rhombohedral ordered PbZr0.5Ti0.5O3 in No. 160, As at an interstitial site (As_i) by DD-RSH-CAM (remark: a lower state may be missing; the guest may have taken a host atom's site; this method missed its lab check) -> (2+/3-) thermodynamic transition level above the valence band edge 2.91 eV, (2+/3-) thermodynamic transition level below the conduction band edge 1.48 eV
OH incorporated substitutionally on the sulfur sublattice of a free-standing GaS monolayer by hybrid DFT (HSE06) (remark: such values missed their lab check) -> (+/0) thermodynamic transition level above the valence band edge 1.99 eV, (+/0) thermodynamic transition level below the conduction band edge 1.25 eV, ε(+1/0) vs. vacuum -4.78 eV, (0/-) thermodynamic transition level above the valence band edge 2.21 eV, (0/-) thermodynamic transition level below the conduction band edge 1.03 eV, ε(0/-1) vs. vacuum -4.57 eV
monoclinic ZrO2 in P21/c, C on O's site next to C on O's site, in its lowest form at each charge by DD-r2SCAN (remark: its two charges lie on unlike sites or axes; not checked against measurements) -> (+/0) thermodynamic transition level above the valence band edge 4.18 eV, pressure coefficient of ε(+1/0) − EV 46 meV/GPa, rate of change with pressure of EC − ET for the (+1/0) level -44 meV/GPa
cubic Dy2O3 (dysprosia) in No. 206, C at an interstitial site (C_i) by G0W0@r2SCAN + r2SCAN relaxation energies (remark: a lower state may be missing; the host's gap may be too narrow; not converged with the cell's size; not checked against measurements; 4f levels left out) -> (2+/+) thermodynamic transition level above the valence band edge 3.27 eV, (-/2-) thermodynamic transition level above the valence band edge 4.78 eV
rhombohedral YOF in R-3m, S on O's site by hybrid DFT (HSE06) (remark: the host's gap may be too narrow) -> (2+/0) thermodynamic transition level above the valence band edge 2.01 eV, (2+/0) thermodynamic transition level below the conduction band edge 4.62 eV
C in Fd-3m, interstitial Fe by G0W0@r2SCAN + r2SCAN relaxation energies (remark: a lower state may be missing; less sure for a partly filled d or f shell; the host's gap may be too narrow; not converged with the cell's size; not checked against measurements) -> (-/2-) thermodynamic transition level above the valence band edge 5.19 eV
CuAu-I ordered InGaAs2 in P-4m2, Ru on Ga's site, an ordered alloy, in its lowest form at each charge by hybrid DFT (HSE06) (remark: not checked against measurements) -> (+/0) thermodynamic transition level above the valence band edge 0.52 eV, pressure coefficient of ε(+1/0) − EV -8 meV/GPa, rate of change with pressure of EC − ET for the (+1/0) level 111 meV/GPa
Os_Mo point defect in suspended monolayer 2H-MoSe2 by rev-vdW-DF2 (remark: such values missed their lab check) -> (2+/+) thermodynamic transition level above the valence band edge -0.11 eV, (2+/+) thermodynamic transition level below the conduction band edge 1.60 eV, ε(+2/+1) vs. vacuum -5.64 eV, (+/0) thermodynamic transition level above the valence band edge 0.54 eV, (+/0) thermodynamic transition level below the conduction band edge 0.95 eV, ε(+1/0) vs. vacuum -4.99 eV
anatase (titania), Fe-for-Ti substitution (FeTi) by hybrid DFT (HSE06) (remark: not converged with the cell's size; less sure for a partly filled d or f shell; a charge may not be stable; the host's gap is unsure; this method missed its lab check) -> (-/2-) thermodynamic transition level above the valence band edge 3.61 eV, (-/2-) thermodynamic transition level below the conduction band edge 0.07 eV
monoclinic B4C (boron carbide) in No. 8, Ti at an interstitial site (Ti_i) by G0W0@r2SCAN + r2SCAN relaxation energies (remark: a lower state may be missing; less sure for a partly filled d or f shell; a charge may not be stable; an unsure finite-size correction; the host's gap may be too narrow; not converged with the cell's size; not checked against measurements) -> (4+/3+) thermodynamic transition level above the valence band edge 0.14 eV
Na interstitial in hydrogenated amorphous silicon carbonitride (a-SiCN:H, 39 at.% H), average of the lowest-energy sites of the cells by PBEsol on r2SCAN geometries (remark: not checked against measurements; the glass is a bond-switching model; charge or spin leaves the guest in some cells) -> (+/0) thermodynamic transition level above the valence band edge 2.71 eV
YAG (yttrium aluminum garnet), Sn-for-Y substitution (SnY) by hybrid DFT (HSE06) (remark: the host's gap may be too narrow; this method missed its lab check) -> (+/-) thermodynamic transition level above the valence band edge 3.90 eV, (+/-) thermodynamic transition level below the conduction band edge 2.40 eV
substitutional V at the W site in freestanding monolayer 2H-WS2 under 4% biaxial tensile strain by r2SCAN+rVV10 + spin-orbit coupling (remark: such values missed their lab check) -> (0/-) thermodynamic transition level above the valence band edge 0.52 eV, (0/-) thermodynamic transition level below the conduction band edge 0.46 eV, ε(0/-1) vs. vacuum -5.15 eV
an adatom of Ti on free-standing monolayer MoS2 (2H) under 4% biaxial tension by hybrid DFT (HSE06) (remark: a charge is only barely stable; such values missed their lab check) -> (2+/+) thermodynamic transition level above the valence band edge 0.07 eV, (2+/+) thermodynamic transition level below the conduction band edge 1.22 eV, ε(+2/+1) vs. vacuum -6.09 eV
4H-silicon carbide in No. 186, Si self-interstitial (Si_i), net magnetization 1 μB (q = -1), 0 μB (q = -2) by hybrid DFT (HSE06) (remark: one charge is never the lowest (negative U)) -> (-/2-) thermodynamic transition level above the valence band edge 2.88 eV, (-/2-) thermodynamic transition level below the conduction band edge 0.26 eV
alpha-molybdenum ditelluride, Sb-for-Mo substitution (SbMo) by G0W0@r2SCAN + r2SCAN+rVV10 relaxation energies (remark: a charge may not be stable; not converged with the cell's size; not checked against measurements) -> (0/-) thermodynamic transition level above the valence band edge 0.41 eV, (-/2-) thermodynamic transition level above the valence band edge 1.01 eV
oxygen adatom on free-standing single-layer 1T-ZrS2 by dielectric-dependent range-separated hybrid r2SCAN (remark: the defect holds the carrier little better than the perfect sheet does; the same atoms are lower as another defect; an unsure charge correction; a charge is only barely stable; such values missed their lab check) -> (2+/+) thermodynamic transition level above the valence band edge 0.32 eV, (2+/+) thermodynamic transition level below the conduction band edge 2.54 eV, ε(+2/+1) vs. vacuum -7.18 eV
tetragonal PbTiO3 in P4mm, Ge on Pb's site by r2SCAN with HSE06 band edges (remark: a charge may not be stable; the host's gap is unsure) -> (2+/+) thermodynamic transition level above the valence band edge 0.90 eV, (2+/+) thermodynamic transition level below the conduction band edge 2.16 eV, (+/0) thermodynamic transition level above the valence band edge 0.94 eV, (+/0) thermodynamic transition level below the conduction band edge 2.11 eV
monoclinic As2Se3 (arsenic selenide) in No. 12, Sn-for-As substitution (SnAs), at the 4i position with 6 Se nearest neighbours at 2.68 Å on average by DD-RSH-CAM (remark: this method missed its lab check) -> (+/-) thermodynamic transition level above the valence band edge 0.77 eV, (+/-) thermodynamic transition level below the conduction band edge 0.17 eV
wurtzite GaN in P63mc, interstitial Pt by hybrid DFT (HSE06) (remark: a lower state may be missing; spin-orbit coupling matters here, and is left out; less sure for a partly filled d or f shell; a charge may not be stable; the host's gap may be too narrow; this method missed its lab check) -> (4+/2+) thermodynamic transition level above the valence band edge 0.06 eV, (4+/2+) thermodynamic transition level below the conduction band edge 3.15 eV
zinc-blende Ge0.5Si0.5, Cd-for-Ge substitution (CdGe) by hybrid DFT (HSE06) (remark: a charge may not be stable) -> (0/-) thermodynamic transition level above the valence band edge 0.54 eV, (0/-) thermodynamic transition level below the conduction band edge 0.56 eV, (-/2-) thermodynamic transition level above the valence band edge 0.71 eV, (-/2-) thermodynamic transition level below the conduction band edge 0.38 eV
monoclinic InGaZnO4 (IGZO) in No. 10, P-for-O substitution (PO), cation-ordered structure, O site coordinated by 3 In + 1 Zn (mean distance 2.12 Å), total magnetic moment 1 μB for q = +6 and 0 μB for q = +5 by DD-r2SCAN (remark: it has rearranged away from the named sites; one charge is never the lowest (negative U); an unsure charge correction) -> (6+/5+) thermodynamic transition level above the valence band edge 0.96 eV, (6+/5+) thermodynamic transition level below the conduction band edge 3.13 eV
alpha-aluminum oxide in No. 167, Y-for-Al substitution (YAl) by DD-RSH-CAM (remark: the carriers may be the host's own; a charge may not be stable; the host's gap may be too wide) -> (2+/+) thermodynamic transition level above the valence band edge 0.81 eV, (2+/+) thermodynamic transition level below the conduction band edge 9.17 eV
monoclinic hafnia in No. 14, Mo at an interstitial site (Mo_i) by r2SCAN with HSE06 band edges (remark: a lower state may be missing; less sure for a partly filled d or f shell; an unsure finite-size correction; the host's gap may be too narrow) -> (5+/4+) thermodynamic transition level above the valence band edge 1.37 eV, (5+/4+) thermodynamic transition level below the conduction band edge 4.31 eV, (4+/3+) thermodynamic transition level above the valence band edge 1.95 eV, (4+/3+) thermodynamic transition level below the conduction band edge 3.73 eV, (3+/2+) thermodynamic transition level above the valence band edge 2.70 eV, (3+/2+) thermodynamic transition level below the conduction band edge 2.98 eV